DFT results

DSH run on C18H10Cl2O2S2 (space group No. 14) finished: calculated Eg (direct) = 2.832 eV
HSE06 run on Sr2TaNbO7 (space group Amm2) finished: calculated Eg (direct) = 4.051 eV
HSE06 run on BaCaCdSb2 (space group No. 36), +3% uniaxial strain along [100] finished: calculated Eg (direct) = 0.800 eV, E_strain = 5.853 meV atom⁻¹, σ_uniaxial (tensile > 0) = 1.905 GPa
HSE06+D3 run on C2H6Zn (space group No. 14) finished: calculated Eg (direct) = 5.672 eV
DD-RSH-CAM run on CdPbHg4Se2Te4 (space group C2) finished: calculated Eg (direct) = 1.976 eV
r2SCAN+D3(BJ) run on In3Al2P4As (space group Imm2) finished: calculated Eg (direct) = 1.643 eV
GW (G0W0 from r2SCAN) run on Ag4In4Se5S3 (space group P1), +2% biaxial strain in the (001) plane, other dimensions held finished: calculated Eg (direct) = 0.922 eV
HSE06+D3(BJ) run on SOBr2 (space group No. 11) finished: calculated Eg (direct) = 3.611 eV
DD-r2SCANH run on C12H12O4 (space group No. 12), at 4.5 GPa finished: calculated Eg (direct) = 7.327 eV
GW (G0W0 from r2SCAN) run on Cs3K2AgSb2 (space group No. 166), -1.2% biaxial strain in the (10-10) plane finished: calculated Eg (direct) = 2.339 eV
r2SCAN0 run on ScGa2AlN4 (space group Pm), +6.75% shear strain between [100] and [010] finished: calculated Eg (direct) = 4.836 eV
GW (G0W0 from PBEsol) run on MgZn5S6 (space group No. 21) finished: calculated Eg (direct) = 3.421 eV, median optical excitation energy = 7.479 eV
r2SCAN+rVV10 run on SeS2 (space group No. 164) finished: calculated Eg (direct) = 1.079 eV
PBE0@PBE run on AsTaO4 (space group No. 115) finished: calculated Eg (direct) = 3.568 eV
DD-PBE0 run on C10H6O6 (space group C2/c) finished: calculated Eg (direct) = 4.603 eV
r²SCAN run on Cd6BeS3Te4 (space group No. 160), at 8 GPa finished: calculated Eg (direct) = 0.547 eV
SCAN0 run on hexagonal GeSb4Te7, +4.5% shear strain between [0001] and [1-100] (remark: doubtful) finished: calculated Eg (direct) = 1.087 eV
HSE06 run on LaLiCdAs2 (space group P3m1) finished: calculated Eg (direct) = 1.584 eV, mh* (harmonic average over directions) = 0.224 m0
LDA run on Cu2In2S3Te (space group C2), at 4 GPa (remark: doubtful: the gap is so narrow that the bands may be crossed or inverted) finished: calculated Eg (direct) = 0.140 eV
GW (G0W0 from HSE06) run on ordered InTe0.5Se0.5 (space group No. 156) finished: calculated Eg (direct) = 1.139 eV
GW (G0W0 from HSE06) run on GaB4N3P2 (space group No. 160) finished: calculated Eg (direct) = 2.248 eV, median optical excitation energy = 9.124 eV
HSE06 run on RbSc5Te8 (space group No. 12), -1% uniaxial strain along [100] finished: calculated Eg (direct) = 1.276 eV
r²SCAN run on HgMg3Se3Te (space group No. 156) finished: calculated Eg (direct) = 0.995 eV
HSE06 run on InTeCl (space group No. 12) (remark: doubtful: the cells may differ in a second way, such as a distortion that only some of them made, so their differences needn't come from the stated change) finished: calculated Eg (direct) = 2.172 eV
PBEsol+D3 run on SrAsH (space group No. 160), -0.75% biaxial strain in the (0001) plane finished: calculated Eg (direct) = 1.465 eV
DD-r2SCANH run on PbCaSn2O6 (space group No. 123) finished: calculated Eg (direct) = 4.258 eV
HSE06 run on MgCdSe2 (space group Amm2) finished: calculated Eg (direct) = 2.353 eV, Hill shear modulus = 11.16 GPa, E_VRH = 29.34 GPa, Hill-averaged Poisson ratio = 0.315, isotropic aggregate VP = 3.139 km s⁻¹, vt (polycrystal) = 1.631 km s⁻¹
evGW0@r2SCAN run on In3AlP3As (space group No. 38) finished: calculated Eg (direct) = 1.542 eV
GLLB-SC run on BiTlF6 (space group No. 225) finished: calculated Eg (direct) = 4.371 eV
HSE06 run on scheelite-type BaWO4 (space group No. 88), -3.6% uniaxial strain along [001] finished: calculated Eg (direct) = 6.333 eV, E_strain = 4.461 meV atom⁻¹, σ_uniaxial (tensile > 0) = -2.209 GPa
HSE06+D3 run on C4H10NO5Re (space group No. 29), at 2 GPa finished: calculated Eg (direct) = 5.171 eV
GW (G0W0 from HSE06) run on C2H2N2O (space group No. 62), at 2 GPa finished: calculated Eg (direct) = 7.493 eV